compound	symmetry	case	method	remark	result
Zn7MgSe8	F-43m	Re-for-Mg substitution, an ordered alloy	DFT (r2SCAN)	this charge state isn't settled	d_min(Re–Se), q = 0 2.55 Å; distance of the Re atom from the lattice site, charge 0 0.02 Å
amorphous In-Ga-Zn oxide (In:Ga:Zn = 5:1:6)	-	O atom (bonded to 3 In and 1 Zn at 1.98 to 2.25 Å), defect-free, quenched sample 7	LAK on r2SCAN geometries	such values missed their lab check; a learned potential made the glass	electric quadrupole coupling constant C_Q of the O-17 nucleus 1.77 MHz
hafnon (hafnium silicate)	-	F-for-O substitution, net spin 1 μB at charge 0 and 0 μB at charge -1	DD-r2SCAN	one charge is never the lowest (negative U)	(0/-) level relative to the valence band maximum 5.70 eV; (0/-) level's depth below the conduction band minimum 2.89 eV
monoclinic hafnium oxide	P21/c	N–Zr defect pair (N_i–Zr_Hf), charge 0, spin 1/2, about C1 symmetry, nucleus: Hf with 7 O at 2.09 to 2.29 Å and 1 N at 2.18 Å, 2.18 Å from the atom with the most spin	PBEsol on HSE06 geometries	this charge is never the stable one	net spin within the atom's Voronoi cell 0.001 electrons
adsorbed SiCl4 on CoSi(100) (mixed Co/Si termination, CO precoverage 3.4 nm⁻²)	-	1.17 nm² cell	rev-vdW-DF2	-	adsorbate net charge from Bader charge analysis 0.02 e; adsorption-induced work function shift Δφ -0.53 eV; highest unscaled harmonic adsorbate frequency ω_max 608 cm⁻¹
Ni(tmeda)Cl2 + O → Ni(CH3N(CH3)CH2CHN(CH3)CH3)Cl2 + OH in the gas phase	-	tmeda: tetramethylethylenediamine	ωB97M-V//ωB97X-D3(BJ)	this method missed its lab check on transition metals' reaction enthalpies; spin-contaminated	ΔrH(298 K) -54.6 kJ/mol; reaction Gibbs energy ΔrG at 100 °C and 1 bar -69.5 kJ/mol; reaction Gibbs energy ΔrG at 200 °C and 1 bar -73.3 kJ/mol; reaction Gibbs energy ΔrG at 300 °C and 1 bar -77.1 kJ/mol; reaction Gibbs energy ΔrG at 400 °C and 1 bar -80.8 kJ/mol
the gas-phase protolysis SiH(N(CH3)2)3 + HBr → SiBr(N(CH3)2)3 + H2	-	-	r2SCAN-D4//ωB97X-D3(BJ)	the same calculation in ωB97M-V missed its lab check on activation energies	enthalpy barrier at 298 K with respect to the free reactants on the singlet potential energy surface 80.5 kJ/mol
adsorbate-free Ge(100) with buckled Ge-Ge dimers in a p(2×2) arrangement	-	N atom (bonded to 2 C and Sn; one of 2 alike) of intact adsorbed Sn(NMe2)4, coverage 0.78 per nm²	r2SCAN ΔSCF on r2SCAN+rVV10 geometries	not checked against measurements; at best metastable, as a reacted form is lower	ΔBE_initial(N 1s) vs. N bonded to 2 C and Sn in Sn(NMe2)4(g) 1.59 eV